First-principles data

Boltzmann equation in r²SCAN+rVV10, with As's mass set to 31 gives chalcopyrite MgSiAs₂ (temperature: 300, mass of: As, mass: 31.0) a share of κ_lat due to interband phonon tunnelling at 300 K (r2SCAN, Boltzmann equation, mass substitution on one element) of 1.04 %, a four-phonon contribution to the total scattering rate of heat-carrying phonons at 300 K with one element's mass modified (BTE, r2SCAN) of 8.4 %, a mean free path Λ50 at which the normalized cumulative κ_lat reaches 0.5 (r²SCAN BTE, one element's mass modified, T = 300 K) of 196.0 nm, a r2SCAN phonon thermal conductivity in the a direction at 300 K from Boltzmann transport theory with one element's mass artificially altered of 21.23 W/(m·K), a r2SCAN lattice thermal conductivity κ_lat in the b direction at 300 K from the Boltzmann transport equation with one element's mass altered of 21.23 W/(m·K) and a r²SCAN Boltzmann transport lattice thermal conductivity κ_lat along c at 300 K with an artificial mass for one element of 21.09 W/(m·K).

isotropic Eliashberg theory in r²SCAN gives Sc₄Ni₂C₅ in #25 a superconducting critical temperature Tc from the isotropic Eliashberg equations of 0.0 K.

PBEsol predicts that the (111) face of half-Heusler TiNiSb (nonmagnetic calculation) has a surface energy γ of 1.32 J/m².

r2SCAN predicts that the (101̄2) face of Hf₃Zr in #194 has an electron work function of 3.58 eV.